Calculated properties

r2SCAN predicts that HfZrTiNi₄As₄ (space group Pm) has a 46 component of the elastic stiffness tensor in Voigt notation of -0.1 GPa. r2SCAN gives MnPt₅ (space group C2/m) a 11 component of the elastic stiffness tensor in Voigt notation of 309 GPa, a 12 component of the elastic stiffness tensor in Voigt notation of 195 GPa, a 13 component of the elastic stiffness tensor in Voigt notation of 192 GPa, a 22 component of the elastic stiffness tensor in Voigt notation of 359 GPa, a 23 component of the elastic stiffness tensor in Voigt notation of 157 GPa and a 33 component of the elastic stiffness tensor in Voigt notation of 379 GPa. r2SCAN gives YPt₅Sb (space group P4/mmm) a 11 component of the elastic stiffness tensor in Voigt notation of 238 GPa, a 12 component of the elastic stiffness tensor in Voigt notation of 150 GPa, a 13 component of the elastic stiffness tensor in Voigt notation of 150 GPa, a 33 component of the elastic stiffness tensor in Voigt notation of 240 GPa, a 44 component of the elastic stiffness tensor in Voigt notation of 64.0 GPa and a 66 component of the elastic stiffness tensor in Voigt notation of 78.7 GPa. r2SCAN gives Ca₃Au₈Ga₃ (space group C2/m) a 44 component of the elastic stiffness tensor in Voigt notation of 23.1 GPa, a 55 component of the elastic stiffness tensor in Voigt notation of 19.0 GPa, a 66 component of the elastic stiffness tensor in Voigt notation of 29.0 GPa, a 15 component of the elastic stiffness tensor in Voigt notation of -1.8 GPa, a 25 component of the elastic stiffness tensor in Voigt notation of -4.7 GPa and a 35 component of the elastic stiffness tensor in Voigt notation of 0.0 GPa. r2SCAN predicts that Sc₇In (space group Fm3̄m) has a 11 component of the elastic stiffness tensor in Voigt notation of 81.6 GPa, a 12 component of the elastic stiffness tensor in Voigt notation of 46.1 GPa and a 44 component of the elastic stiffness tensor in Voigt notation of 52.8 GPa. r2SCAN predicts that MnRhZn₄ (space group Immm) has a 11 component of the elastic stiffness tensor in Voigt notation of 247 GPa, a 12 component of the elastic stiffness tensor in Voigt notation of 64.6 GPa, a 13 component of the elastic stiffness tensor in Voigt notation of 96.8 GPa, a 22 component of the elastic stiffness tensor in Voigt notation of 272 GPa, a 23 component of the elastic stiffness tensor in Voigt notation of 52.2 GPa and a 33 component of the elastic stiffness tensor in Voigt notation of 245 GPa. r2SCAN predicts that Ruddlesden-Popper K₃Cu₂F₇ has a 11 component of the elastic stiffness tensor in Voigt notation of 83.9 GPa, a 12 component of the elastic stiffness tensor in Voigt notation of 39.7 GPa, a 13 component of the elastic stiffness tensor in Voigt notation of 44.8 GPa, a 33 component of the elastic stiffness tensor in Voigt notation of 108 GPa, a 44 component of the elastic stiffness tensor in Voigt notation of 19.9 GPa and a 66 component of the elastic stiffness tensor in Voigt notation of 26.3 GPa. r2SCAN predicts that ordered FeGe₀.₅Si₀.₅ (space group P4/mmm) has a 11 component of the elastic stiffness tensor in Voigt notation of 443 GPa, a 12 component of the elastic stiffness tensor in Voigt notation of 133 GPa, a 13 component of the elastic stiffness tensor in Voigt notation of 139 GPa, a 33 component of the elastic stiffness tensor in Voigt notation of 417 GPa, a 44 component of the elastic stiffness tensor in Voigt notation of 56.3 GPa and a 66 component of the elastic stiffness tensor in Voigt notation of 60.0 GPa.